{"formula": "Ti4CN3", "sg": "P-3m1", "xc": "PET-OMat-S (machine-learned potential)", "modulus of rigidity (Hill average) [GPa]": 125.9, "Young's modulus E in the Hill approximation [GPa]": 324.4, "single-crystal elastic constant C11 [GPa]": 470.8, "single-crystal elastic constant C12 [GPa]": 162.9, "single-crystal elastic constant C13 [GPa]": 117.4, "single-crystal elastic constant C33 [GPa]": 561.5}